Q: What does DFT (PBEsol) give for a film with its surfaces parallel to the (10$\bar{1}$0) planes of Ta$_{2}$C (about 8 Å thick, with W for the outermost Ta)?
A: The density of states within about 0.2 eV of the Fermi level is 0.624 states/eV per atom.

Task: estimate the r2SCAN meta-GGA result for the CoMnTi$_{2}$ (110) surface (space group P4/mmm) (8.4 Å film) (remark: doubtful).
Answer: density of states within about 0.2 eV of the Fermi level 0.645 states/eV per atom, spin polarisation near the Fermi level -18.39 % and largest spin moment on one atom 3.181 μB

Task: estimate the DFT (PBE) result for the NiMoSi (110) surface (space group F$\bar{4}$3m) (9.9 Å film).
Answer: density of states within about 0.2 eV of the Fermi level 1.087 states/eV per atom, spin polarisation near the Fermi level 43.78 % and largest spin moment on one atom 0.887 μB

Q: What does DFT (PBE) give for the MoGeSi (110) surface (space group I4mm) (11.5 Å film)?
A: The density of states within about 0.2 eV of the Fermi level is 0.523 states/eV per atom.

Task: estimate the r2SCAN meta-GGA result for a film with its surfaces parallel to the (111) planes of Co (about 8 Å thick).
Answer: density of states within about 0.2 eV of the Fermi level 0.703 states/eV per atom, spin polarisation near the Fermi level -64.60 % and largest spin moment on one atom 1.957 μB

Q: What does r2SCAN meta-GGA give for NiCu3 (space group R-3m) (remark: doubtful: the cells may be in different spin or electronic states, so their differences needn't come from the stated change)?
A: The density of states within about 0.2 eV of the Fermi level is 0.486 states/eV per atom.

Q: What does DFT (PBE) give for the (110) surface of fluorite-type LuH2 (space group Fm-3m) (10.6 Å film)?
A: The density of states within about 0.2 eV of the Fermi level is 0.247 states/eV per atom.

Task: estimate the r2SCAN meta-GGA result for the o-RuZrP (010) surface (5.8 Å film).
Answer: density of states within about 0.2 eV of the Fermi level 0.565 states/eV per atom

Q: What does DFT (PBEsol) give for TaTiCN (space group R3m)?
A: The density of states within about 0.2 eV of the Fermi level is 0.327 states/eV per atom and the mean Fermi velocity is 6.820 10⁵ m/s.

Q: What does DFT (PBEsol) give for a film with its surfaces parallel to the (11$\bar{2}$0) planes of WZrC$_{2}$ (about 9 Å thick (on the ordered crystal's own axes))?
A: The density of states within about 0.2 eV of the Fermi level is 0.539 states/eV per atom.

Task: estimate the DFT (PBE) result for the (100) surface of FeCoB2 (space group Pmn21) (9.0 Å film).
Answer: density of states within about 0.2 eV of the Fermi level 0.605 states/eV per atom, spin polarisation near the Fermi level -49.42 % and largest spin moment on one atom 1.975 μB

Q: What does DFT (PBE) give for the IrTe$_{2}$ (100) surface (space group C2/m) (10.0 Å film)?
A: The density of states within about 0.2 eV of the Fermi level is 0.466 states/eV per atom.

Q: What does DFT (PBE) give for NbSiC$_{2}$ (space group P6$_{3}$mc)?
A: The density of states within about 0.2 eV of the Fermi level is 0.424 states/eV per atom.

Q: What does optB88-vdW give for the RhLaSi$_{3}$ (100) surface (space group I4mm) (6.4 Å film) (remark: doubtful)?
A: The density of states within about 0.2 eV of the Fermi level is 0.422 states/eV per atom.

Q: What does r2SCAN+rVV10 give for the Mo$_{2}$Ti (010) surface (space group Fmmm) (4.6 Å film)?
A: The density of states within about 0.2 eV of the Fermi level is 1.485 states/eV per atom.

Q: What does DFT (PBEsol) give for the (010) surface of Pt6STe5 (space group Cm) (11.7 Å film)?
A: The density of states within about 0.2 eV of the Fermi level is 0.361 states/eV per atom.

Task: estimate the DFT-LDA result for the ordered NiGe$_{0.5}$Si$_{0.5}$ (001) surface (space group P2$_{1}$/m) (17.0 Å film).
Answer: density of states within about 0.2 eV of the Fermi level 0.350 states/eV per atom

Task: estimate the DFT (PBEsol) result for the L21 AlCo$_{2}$V (110) surface (6.0 Å film).
Answer: density of states within about 0.2 eV of the Fermi level 0.971 states/eV per atom, spin polarisation near the Fermi level 1.95 % and largest spin moment on one atom 0.221 μB

Task: estimate the DFT (PBE) result for the NiCoSi$_{4}$ (101) surface (space group P4/mmm) (9.2 Å film).
Answer: density of states within about 0.2 eV of the Fermi level 0.228 states/eV per atom

Task: estimate the AM05 result for the TiHfN (100) surface (space group Pmn2$_{1}$) (4.7 Å film).
Answer: density of states within about 0.2 eV of the Fermi level 0.996 states/eV per atom

Task: estimate the r2SCAN meta-GGA result for the rock-salt ZrN (001) surface (18.2 Å film).
Answer: density of states within about 0.2 eV of the Fermi level 0.313 states/eV per atom

Task: estimate the WC result for Al$_{2}$CuAg (space group P4mm).
Answer: density of states within about 0.2 eV of the Fermi level 0.370 states/eV per atom

Task: estimate the DFT (PBEsol) result for the VHfN$_{2}$ (11$\bar{2}$0) surface (space group P$\bar{6}$m2) (3.6 Å film).
Answer: density of states within about 0.2 eV of the Fermi level 0.583 states/eV per atom and spin polarisation near the Fermi level 30.85 %

Task: estimate the vdW-DF result for the TaTiGe$_{2}$Si$_{2}$ (110) surface (space group F222) (4.2 Å film).
Answer: density of states within about 0.2 eV of the Fermi level 0.361 states/eV per atom

Q: What does PW91 give for a 2D slab of WTe$_{2}$ (space group Pmn2$_{1}$) (2 layers)?
A: The density of states within about 0.2 eV of the Fermi level is 0.186 states/eV per atom.

Q: What does DFT (PBEsol) give for the (001) surface of rock-salt HfC (space group Fm-3m) (9.3 Å film)?
A: The density of states within about 0.2 eV of the Fermi level is 0.159 states/eV per atom.

Q: What does r2SCAN meta-GGA give for MnVB$_{2}$ (space group Amm2)?
A: The density of states within about 0.2 eV of the Fermi level is 0.352 states/eV per atom, the mean Fermi velocity is 3.167 10⁵ m/s, the spin polarisation near the Fermi level is 25.49 % and the largest spin moment on one atom is 2.404 μB.

Task: estimate the DFT (PBEsol) result for the (110) surface of TiIn (space group P4/mmm) (6.3 Å film).
Answer: density of states within about 0.2 eV of the Fermi level 1.448 states/eV per atom

Task: estimate the DFT (PBE) result for the (11-20) surface of HfNbAlC (space group P-3m1) (8.0 Å film).
Answer: density of states within about 0.2 eV of the Fermi level 0.685 states/eV per atom

Task: estimate the DFT (PBEsol) result for a film with its surfaces parallel to the (001) planes of In (about 7 Å thick, with Sb for the outermost In).
Answer: density of states within about 0.2 eV of the Fermi level 0.760 states/eV per atom

Q: What does DFT (PBEsol) give for hexagonal close-packed Ti?
A: The density of states within about 0.2 eV of the Fermi level is 1.086 states/eV per atom and the mean Fermi velocity is 2.736 10⁵ m/s.

Q: What does DFT (PBE) give for the tetragonal Pt$_{2}$Si (100) surface (9.9 Å film) (remark: doubtful)?
A: The density of states within about 0.2 eV of the Fermi level is 0.443 states/eV per atom.